chalcopyrite ZnGeAs<sub>2</sub> / GGA-PBE / B<sub>0</sub> 59 GPa